PBE0-D3(BJ)/SMD//B3LYP-D4 with 12 explicit outer waters predicts that the aqueous half-reaction [MoO3F(H2O)2]⁻ + e⁻ ⇌ [MoOF(OH)4]²⁻ (remark: the method's mean absolute error on like measurements is 0.19 V) has a standard potential E° vs. SHE of -0.42 V. DD-RSH-CAM predicts that an interstitial C atom (C_i) in InAl7N8 (Cm) (ordered alloy) (remark: a lower state may be missing; this method missed its lab check on levels) has a zero-phonon transition energy for electron capture by the q = +2 defect of 2.67 eV, an E_rel (e⁻ capture at q = +2) of 1.60 eV, a mean energy of the phonons coupled to electron capture by a center of charge +2 of 120 meV, a classical electron capture barrier for charge state +2 of 0.18 eV, a luminescence peak if a centre of charge +2 captures an electron radiatively of 1.06 eV and an emission linewidth at 300 K for electron capture by the +2 charge state of 1.04 eV. DD-RSH-CAM predicts that interstitial Si in C (Fd-3m) (remark: a lower state may be missing; not converged with the cell's size; this method missed its lab check on levels) has a full width at half maximum of the emission band at 300 K for hole capture at charge -1 of 0.39 eV. ωB97M-V//ωB97X-D3(BJ) predicts that the gas-phase dissociation SiMe2(OMe)2⁺ → SiMe2(OMe)⁺ + OCH3 (remark: not checked against measurements) has a dissociation energy at 0 K of 1.78 eV. HSE06 on r2SCAN+rVV10 geometries predicts that Ge-doped antipolar orthorhombic Pbca HfO2 with 18.8% of the cation sites occupied by Ge (zero external stress, random alloy modelled by one Hf26Ge6O64 SQS) (remark: not checked against measurements; the monoclinic phase is strongly distorted) has a relative energy (monoclinic phase = 0) of 142.6 meV per formula unit. DFT (PBEsol) gives the Σ11 (110)/(-7 -7 12)[1-10] asymmetric tilt grain boundary in bcc Mo (remark: not checked against measurements) a work of separation (W_sep) of 4.40 J/m². CCSD(T)//ωB97X-D3(BJ) predicts that gaseous AlMe(PH3) (name: methyl(phosphine)aluminium) (remark: not checked against measurements) has a vertical ionization potential of 7.20 eV and a first adiabatic ionization energy of 6.71 eV. r2SCAN meta-GGA predicts that NiSi (Pnma) (MnP structure, setting with c > a > b, under uniaxial compressive stress along [001]) has a Young's modulus E in the linear elastic regime of 152 GPa. ωB97M-V//ωB97X-D3(BJ) gives gaseous Mo(NtBu)(NH2) (name: amido(tert-butylimido)molybdenum) a contribution of molybdenum 5s atomic orbitals to the molecular orbital holding the excess electron in the relaxed anion of 64 %, a contribution of molybdenum 4d atomic orbitals to the molecular orbital holding the excess electron in the relaxed anion of 30 % and an rms radius of the anion orbital holding the extra electron after geometry relaxation of 2.3 Å. r2SCAN meta-GGA predicts that near-interface oxygen vacancy in a-HfO2/a-In3GaZn2O8 (6.3 Å into the amorphous In3GaZn2O8 from interface 2, total charge +2, reaction: H in the O vacancy + H on a nearby anion → the vacancy + H2) (remark: one path at one site in one model; the products have a lower arrangement; not checked against measurements) has an ETS − EFS of 0.03 eV and a reaction energy ΔEr (EFS − EIS) of 1.39 eV. harmonic transition-state theory on RPBE//rev-vdW-DF2 predicts that the reaction HMe-amd* → Me-amd* + H* on Ni-terminated δ-Ni2Si(100) (axes b < a < c) (HMe-amd: N,N'-dimethylacetamidine, Me-amd: N,N'-dimethylacetamidinate) has a log10(k1/s⁻¹), forward step, T = 200 °C of 6.4, a log10(k1/s⁻¹), forward step, T = 300 °C of 7.6, a log10(k1/s⁻¹), forward step, T = 400 °C of 8.5, a log10(k_rev/s⁻¹) at 300 °C, per site at unit coverages of 6.8 and a log₁₀ of the surface reaction probability per collision from the gas phase at 300 °C of -5.5. r2SCAN on HSE06 geometries gives the F–F complex (FO–FO) in monoclinic HfO2 (P21/c) (charge -1, spin 1/2, on the O site with 3 Hf at a mean 2.08 Å and the O site with 3 Hf at a mean 2.08 Å, about C1 symmetry, nucleus: O with 3 Hf at 2.02 to 2.09 Å, 3.64 Å from the atom with the most spin) a ¹⁷O quadrupole coupling constant of 0.78 MHz and an integrated spin magnetization in the atom's Voronoi volume of 0.061 electrons.